Computed values

## amorphous InGaZnO4, O atom (bonded to 2 Ga and 1 Zn; 3.74 Å from the defect) at interstitial H (charge +1; as a hydroxyl; nearest metals Zn at 2.3 Å, Ga at 2.4 Å, Zn at 2.8 Å, In at 3.0 Å and Ga at 3.1 Å)
HSE06 on r²SCAN geometries results
remark: such values missed their lab check; a learned potential made the glass; the structure isn't a minimum in HSE06; includes a lasting rearrangement of the glass
¹⁷O C_Q: 4.74 MHz

## amorphous SiO2 with 4.1 OH per nm², surface Si atom (bonded to 4 O, and to O of the adsorbate; 1.5 Å below the adsorbate-free surface's top heavy atom) beside intact adsorbed Hf(OMe)4, coverage 0.69 per nm²
r²SCAN on r²SCAN+rVV10 geometries results
remark: one small patch, and a learned potential made the glass; the surface is metastable, as it has a lower form
ground-state Bader charge of Si: 3.23 e
Bader atomic charge q(Si) in the core-hole final state, hole charge counted: 3.40 e

## HfCo2Si2 (I4/mmm), r2SCAN lattice parameters and atomic positions
PBEsol + Boltzmann transport with a constant mean free path results
remark: the same calculation in r2SCAN missed its lab check; a component's sign depends on the scattering that is assumed
normal Hall coefficient at 295 K (low field along a, negative for n-type conduction): 0.508 ×10⁻¹⁰ m³/C
low-field ordinary Hall coefficient RH at 295 K for B ∥ c: -0.555 ×10⁻¹⁰ m³/C
direction-averaged initial slope dρ_H/dB of the ordinary Hall resistivity at 295 K (negative if electron-like): 0.154 ×10⁻¹⁰ m³/C

## amorphous In-Ga-O with In:Ga = 1:5, In atom (neighbours O at 2.05, 2.10, 2.12, 2.18 and 2.27 Å; nearest metal Ga at 3.00 Å; 4.24 Å from the defect) at an O vacancy (charge +1; the missing O was bonded to 3 Ga; nearest metals Ga at 1.8 Å, Ga at 2.2 Å, Ga at 2.4 Å, Ga at 3.4 Å and Ga at 3.5 Å)
LAK on r²SCAN geometries results
remark: not checked against measurements; a learned potential made the glass; the isotropic part lacks core polarization; this form is never the stable one in HSE06
isotropic hyperfine parameter a for In-115: -18.9 MHz
A_min(¹¹⁵In) (hyperfine principal value of smallest magnitude): -18.4 MHz
A_mid(¹¹⁵In) (hyperfine principal value of intermediate magnitude): -18.8 MHz
¹¹⁵In hyperfine coupling tensor principal component (largest in magnitude): -19.4 MHz

## gas-phase dissociation SnCl(OEt)⁻ → SnCl + OEt⁻
ωB97M-V//ωB97X-D3(BJ) results
remark: not checked against measurements
D(0 K): 2.90 eV

## clean GaAs(001)-c(4×4)α, neutral Si atom on Ga's site, 1.28 nm² cell
rev-vdW-DF2//r²SCAN+rVV10 results
remark: r2SCAN+rVV10 missed its lab check; the reference has a trapped carrier, so it depends on that one's depth
segregation energy from the ninth to the top atomic layer, negative if favourable: -0.24 eV
segregation energy from the ninth atomic layer to the third atomic layer (negative if favourable): -0.62 eV
segregation energy from the ninth atomic layer to the fifth atomic layer (negative if favourable): -0.28 eV
segregation energy from the ninth atomic layer to the seventh atomic layer (negative if favourable): -0.15 eV

## isolated In atom dissolved interstitially in an amorphous Si-rich SiN:H dielectric (H atomic fraction 13%), average of the lowest-energy sites of the cells
r2SCAN meta-GGA results
remark: not checked against measurements; the glass is a bond-switching model; charge or spin leaves the guest in some cells
(0/+) CTL above the VBM: 1.75 eV

## platinum impurity at the (10-12)[1-210] symmetric tilt boundary in hexagonal close-packed ruthenium, one solute per 0.69 nm² of boundary area
DFT (PBEsol) results
remark: only its sign in r2SCAN was checked against measurements
solute-induced change in the work of separation per solute atom in the Rice-Wang model, lowest-energy site on either fracture surface (negative = embrittling): -0.62 eV